Calculated properties

When La12PdAuIn4 (space group P-62m) (-0.75% biaxial strain in the (0001) plane) is calculated with r²SCAN+SOC, the DOS within ~0.4 eV of EF is 1.165 states/eV per atom.
We ran HSE12s on LaCeCu₂Ge₂ (space group P6̄m2, No. 187) and found that its DOS within ~0.4 eV of EF is 0.251 states/eV per atom, its spin polarization near EF is 11.54 % and its largest atomic spin magnetic moment is 0.997 μ_B.
We ran DFT-LDA on Sr3HfFeRuO9 (space group P3m1) and found that its DOS within ~0.4 eV of EF is 0.364 states/eV per atom, its spin polarization near EF is -9.87 % and its largest atomic spin magnetic moment is 1.481 μ_B.
We ran r2SCAN meta-GGA on ordered Cu₂Zn₀.₅Cd₀.₅AlTe₄ (space group Amm2, No. 38) (biaxially strained by +1% in the (001) plane, cell otherwise fixed) and found that its DOS within ~0.4 eV of EF is 0.489 states/eV per atom, its strain energy is 1.908 meV/atom and its half-trace of the in-plane stress tensor (compression negative) is 1.069 GPa.